First-principles data

r2SCAN+rVV10//rev-vdW-DF2 gives CH₃ on PF₃-precovered Rh(111) (3.0 PF₃/nm²) (1.01 nm² cell) (remark: the same calculation in rev-vdW-DF2 missed its lab check on clean surfaces; the slab's lower magnetic state isn't used) an adsorption energy E_ads (negative = bound) of -2.11 eV and a change in adsorption energy relative to the clean surface (positive = weaker binding) of 0.02 eV.
RPBE//rev-vdW-DF2 gives Ir(EtCp)(cod) adsorbed on Ir(100) (cod: 1,5-cyclooctadiene) (remark: the same calculation in rev-vdW-DF2 missed its lab check) an adsorption energy E_ads (negative = bound) of 0.14 eV and a formation energy referenced to solid Ir and gas-phase CH₄ and H₂ of 17.82 eV.